r2SCAN gives the (100) surface of SrCa2Ga2 in I4/mmm (9.7 Å film) a work function of 2.61 eV.

r²SCAN+D3(BJ)-ATM predicts that the (001) surface of UMoC2 in Pnma (11.0 Å film) has a work function of 4.81 eV.

LDA predicts that the (101) surface of Hf4TiZn5 in P4/mmm (6.3 Å film) has a work function of 3.76 eV.

HSE12s predicts that the (001) surface of Pd6CuGa5 in P2/m (6.1 Å film) has a work function of 4.61 eV.

r2SCAN gives a (11-20)-oriented Sc$_2$BiSe surface in R3m, No. 160 (5.8 Å film) a work function of 3.80 eV.

PBEsol predicts that the (10-10) surface of BaNi2Si in R-3m (11.6 Å film) has a work function of 3.24 eV.

r2SCAN gives a (10-10)-oriented Sc$_2$ZrN$_3$ surface in P-3m1, No. 164 (11.0 Å film) a work function of 3.95 eV.

r2SCAN gives a film, in (110) orientation, of TiNb (about 14 Å thick) a work function of 4.62 eV.

PBEsol predicts that a (11-20)-oriented In$_2$GaP$_2$As surface in P-3m1, No. 164 (9.5 Å film) has a work function of 4.86 eV.

PBEsol gives a (100)-oriented Ti$_2$WB$_2$ surface in P4/mbm, No. 127 (6.0 Å film) a work function of 3.89 eV.

HSE06 gives a (100)-oriented HfMn$_2$P$_2$ surface in I4/mmm, No. 139 (3.8 Å film) a work function of 4.46 eV.

PBEsol gives a film, in (10-11) orientation, of Ba$_4$Au$_3$ (about 9 Å thick, with La for the outermost Ba) a work function of 2.65 eV.